Calculated properties

Q: What does PBE+D3(BJ) give for AuSe3 [P4/mmm]?
A: The compression modulus is 65 GPa.

Task: estimate the PBEsol result for SrMnSbF [P4/nmm].
Answer: highest spin moment of any atom 3.512 Bohr magnetons

Task: estimate the PET-OMat-S (machine-learned potential) result for ordered RuGe0.5Si0.5 [P21/m].
Answer: formation energy per atom -0.38 eV/atom

Task: estimate the LDA result for YBiSc8Ga2N12 [C2/m].
Answer: near-Fermi-level density of states (DOS, window half-width ≈ 0.4 eV) 0.124 states/eV per atom

Task: estimate the SevenNet-l3i5+D3(BJ) (machine-learned potential) result for alpha-NaVO2 (+3% biaxial strain in the (001) plane) (remark: not the ground state).
Answer: strain-induced change in total energy 13.30 meV atom⁻¹ and average in-plane normal stress (+ tensile, − compressive) 6.520 GPa

Q: What does r2SCAN give for rock-salt GeC [Fm-3m] (+3% biaxial strain in the (001) plane)?
A: The near-Fermi-level density of states (DOS, window half-width ≈ 0.2 eV) is 0.419 states/eV per atom, the average v_F is 6.931 10⁵ m/s, the strain-induced change in total energy is 16.36 meV atom⁻¹ and the average in-plane normal stress (+ tensile, − compressive) is 8.433 GPa.

Q: What does PBE give for LiTaS3 [R3c]?
A: The formation energy per atom is -0.96 eV/atom.

Task: estimate the PBE+D3(BJ) result for ordered Bi2S1.5Te1.5 [C2/m].
Answer: volume per atom 30.3 A^3/atom

Q: What does GW (G₀W₀@PBE) give for ScYAl2O6 [P-3m1]?
A: The calculated energy gap is 5.81 eV.

Q: What does PET-MAD-S 1.6 (machine-learned potential) give for Cu7Al2Ga2 [P-6m2] (+3% uniaxial strain along [1-100], other dimensions held)?
A: The strain-induced change in total energy is 7.525 meV atom⁻¹ and the σ (uniaxial, tension positive) is 5.920 GPa.

Q: What does PBE+D3(BJ) give for MoSSe [P-6m2] (+1.6% biaxial strain in the (0001) plane, other dimensions held)?
A: The lowest zone-centre optic mode frequency (negative when imaginary) is 29.37 cm^-1.

Q: What does RPBE give for YAlN2 [P-6m2]?
A: The volume per atom is 14.4 A^3/atom.

Q: What does PBEsol give for L12 ScPd3 (on the lattice of LuPd3)?
A: The near-Fermi-level density of states (DOS, window half-width ≈ 0.2 eV) is 0.670 states/eV per atom, the average v_F is 3.627 10⁵ m/s, the G_H is 57.29 GPa, the aggregate Young's modulus Y (VRH) is 149.1 GPa, the C11 is 174.9 GPa and the C12 is 99.85 GPa.

Q: What does PBE give for ordered SnCd0.5Zn0.5O2 [P4/mmm]?
A: The formation energy per atom is -0.87 eV/atom.

Q: What does PW91 give for a two-dimensional structure of CaMg2Br6?
A: The calculated energy gap is 4.68 eV.

Q: What does PBE give for YAlPAs [R3m]?
A: The volume per atom is 26.8 A^3/atom.